Relaxed structures from a DFT study of a regular Hf-O bond near the interface of orthorhombic HfO2(100) on amorphous SiO2

They can include metastable forms and reference structures, such as a clean host or a free molecule. Learned potentials proposed many of the starting structures, and made any amorphous part.

A reaction's end (H2Hf50O174Si37), relaxed in HSE06:
263
Lattice="11.2608 0 0 0.0512 11.2991 0 0 0 25.829" pbc="T T T"
O 9.64 7.964 0.003
O 11.17 10.209 0.024
O 6.716 1.069 0.138
O 2.865 6.012 0.142
O 4.926 7.645 0.211
O 9.277 1.903 0.294
O 0.337 6.757 0.311
O 7.232 8.84 0.263
O 4.867 4.144 0.408
O 2.447 10.92 0.39
Hf 2.395 1.826 0.944
Hf 9.077 4.106 0.943
Hf 1.087 4.956 0.958
Hf 3.543 9.299 1.103
Hf 11.253 8.562 1.178
Hf 5.874 2.787 1.338
Hf 4.611 5.871 1.272
Hf 6.808 10.681 1.255
Hf 10.425 0.594 1.421
Hf 8.191 7.369 1.393
O 8.759 10.695 1.74
O 4.221 1.595 1.778
O 10.867 3.694 1.838
O 6.546 6.181 1.866
O 1.85 8.419 1.898
O 0.944 1.075 2.437
O 7.666 3.311 2.401
O 2.01 3.376 2.43
O 5.319 10.039 2.397
O 9.889 7.89 2.542
O 3.201 5.549 2.635
O 8.85 5.581 2.564
O 4.149 7.862 2.638
O 6.459 1.003 2.705
O 10.996 10.176 2.658
O 0.718 6.107 2.93
O 5.289 3.988 3.015
O 7.482 8.623 2.979
O 3.023 10.664 3.004
O 9.77 1.612 3.091
Hf 4.598 0.499 3.591
Hf 0.259 2.821 3.598
Hf 7.028 5.081 3.626
Hf 2.415 7.278 3.602
Hf 9.242 9.64 3.696
Hf 7.922 1.794 3.994
Hf 3.418 4.041 3.996
Hf 10.264 6.262 4.003
Hf 5.637 8.538 3.951
Hf 1.265 10.814 3.963
O 3.491 1.95 4.449
O 10.305 4.21 4.499
O 5.805 6.484 4.468
O 1.259 8.735 4.498
O 8.071 11.041 4.51
O 0.516 1.262 4.997
O 7.272 3.538 5.023
O 9.532 8.055 5.035
O 5.048 10.299 5.003
O 2.741 5.784 5.096
O 1.674 3.517 5.203
O 8.437 5.784 5.189
O 3.928 8.033 5.232
O 10.679 10.311 5.225
O 6.154 1.276 5.285
O 9.135 2.006 5.711
O 4.655 4.234 5.698
O 0.18 6.495 5.707
O 6.925 8.776 5.661
O 2.467 11.03 5.696
Hf 0.074 8.577 6.244
Hf 6.826 10.832 6.249
Hf 2.295 1.775 6.252
Hf 9.071 4.045 6.26
Hf 4.55 6.302 6.253
Hf 10.324 0.608 6.571
Hf 5.828 2.85 6.626
Hf 1.358 5.092 6.641
Hf 8.082 7.378 6.569
Hf 3.639 9.621 6.589
O 10.902 3.941 7.133
O 6.39 6.193 7.091
O 1.913 8.521 7.129
O 8.637 10.767 7.145
O 4.108 1.722 7.172
O 0.836 1.102 7.556
O 9.861 7.909 7.614
O 5.394 10.183 7.622
O 7.602 3.403 7.654
O 3.142 5.625 7.669
O 8.736 5.647 7.812
O 4.268 7.921 7.827
O 10.992 10.15 7.78
O 6.49 1.131 7.922
O 1.979 3.36 7.917
O 9.743 1.721 8.319
O 0.769 6.237 8.318
O 7.498 8.509 8.297
O 5.233 3.932 8.387
O 3.079 10.76 8.353
Hf 2.501 7.383 8.848
Hf 9.187 9.671 8.84
Hf 4.724 0.618 8.918
Hf 0.166 2.837 8.906
Hf 6.914 5.175 8.867
Hf 10.176 6.373 9.149
Hf 1.223 10.746 9.113
Hf 7.918 1.887 9.28
Hf 3.427 3.996 9.337
Hf 5.683 8.659 9.259
O 1.2 8.698 9.645
O 10.315 4.34 9.747
O 5.716 6.576 9.7
O 8.254 11.19 9.925
O 3.544 1.936 9.978
O 0.651 1.189 10.061
O 2.729 5.791 10.233
O 9.543 8.106 10.215
O 5.166 10.425 10.215
O 7.3 3.671 10.288
O 10.672 10.305 10.311
O 8.383 5.914 10.393
O 3.865 8.157 10.489
O 6.199 1.444 10.607
O 1.616 3.502 10.608
O 9.298 2.179 10.896
O 7.011 8.906 10.898
O 4.697 4.303 11.018
O 11.261 6.509 10.989
O 2.254 10.8 11.073
Hf 9.025 4.193 11.415
Hf 4.442 6.385 11.414
Hf 0.098 8.594 11.405
Hf 2.165 1.529 11.469
Hf 9.955 0.396 11.604
Hf 6.711 10.914 11.644
Hf 1.24 5.232 11.815
Hf 8.166 7.485 11.796
Hf 5.971 3.043 12.086
O 6.308 6.367 12.242
O 1.794 8.208 12.276
Hf 3.307 9.477 12.305
H 7.843 3.113 12.487
O 10.811 3.966 12.458
O 0.266 1.445 12.587
O 8.42 11.182 12.556
O 3.014 5.799 12.804
O 9.84 8.012 12.886
O 10.868 10.189 12.875
O 3.402 0.944 12.955
O 8.5 5.519 13.03
O 5.157 10.373 13.047
O 6.045 1.281 13.091
O 4.556 7.809 13.116
O 1.862 3.253 13.235
Si 0.256 2.848 13.364
O 7.251 8.394 13.405
O 4.464 3.354 13.509
Si 6.048 7.38 13.561
Si 4.754 0.523 13.742
O 0.801 5.817 13.735
Si 10.268 9.158 13.989
O 6.831 3.89 14.196
O 2.679 9.838 14.172
Si 3.124 3.485 14.336
Si 2.271 6.105 14.286
Si 7.655 5.305 14.409
O 10.967 2.708 14.826
H 6.105 3.73 14.819
O 6.452 6.376 14.785
O 0.292 8.669 14.816
O 2.888 4.866 15.132
O 9.148 9.514 15.102
O 2.527 7.411 15.175
Si 1.858 8.892 15.167
O 4.766 0.7 15.373
O 2.858 2.361 15.475
O 8.665 5.241 15.646
O 0.451 0.354 15.933
Si 11.053 1.801 16.154
Si 4.116 1.851 16.338
O 5.102 3.173 16.495
O 9.513 1.567 16.578
O 9.609 7.458 16.682
Si 9.196 9.02 16.657
O 1.775 9.514 16.683
Si 9.463 5.879 16.89
O 10.838 5.061 17.111
Si 0.599 10.531 17.118
O 0.584 2.671 17.257
O 7.519 3.099 17.291
O 7.755 9.217 17.427
O 10.4 9.846 17.363
Si 6.067 3.603 17.74
O 3.707 1.431 17.85
Si 8.704 2.17 17.83
Si 11.091 3.809 18.12
O 6.154 5.175 18.138
O 8.716 5.593 18.277
O 0.885 0.048 18.479
O 8.049 0.958 18.652
O 9.744 3.077 18.681
Si 7.046 8.946 18.886
O 5.565 2.783 19.026
Si 7.349 5.837 19.055
O 5.432 9.074 19.165
Si 4.261 1.88 19.323
O 7.286 7.414 19.276
O 0.719 4.263 19.361
O 1.255 6.862 19.654
O 7.759 9.968 19.919
Si 0.35 10.931 19.927
Si 8.436 0.103 19.96
O 0.562 9.349 19.976
O 10.06 11.239 20.041
O 4.726 0.573 20.12
O 3.294 2.689 20.355
Si 1.171 5.411 20.367
O 3.064 8.676 20.39
O 7.441 5.112 20.481
Si 1.521 8.205 20.522
Si 4.665 8.776 20.584
O 2.646 5.12 20.921
O 1.011 0.424 21.12
O 8.008 0.956 21.235
O 5.08 4.345 21.223
O 5.201 7.438 21.326
Si 3.562 3.912 21.421
O 0.183 5.497 21.648
Si 4.691 0.193 21.697
Si 6.564 4.632 21.741
O 5.02 9.917 21.679
O 1 7.941 22.036
O 3.274 0.488 22.348
O 7.217 3.279 22.301
Si 7.252 1.681 22.422
Si 1.698 0.664 22.543
O 5.772 1.052 22.529
Si 0.425 6.62 22.797
O 6.457 5.779 22.875
Si 5.443 7.044 22.881
O 3.346 3.669 23.009
O 1.372 2.133 23.138
O 4.054 6.733 23.62
O 1.263 10.872 23.646
O 10.329 6.745 23.653
O 6.154 8.246 23.722
O 8.107 1.391 23.767
O 1.596 6.25 23.824
Si 2.493 2.842 24.115
Si 2.799 6.975 24.644
O 3.301 1.733 24.94
Si 10.139 6.419 25.245
O 2.628 8.492 25.163
Si 5.857 8.684 25.229
Si 1.154 11.053 25.229
Si 7.912 1.912 25.256
O 1.865 3.566 25.479
O 10.634 4.778 25.502
O 7.417 3.409 25.603
O 5.191 10.104 25.625
O 0.584 1.218 25.744
O 8.597 5.875 25.796
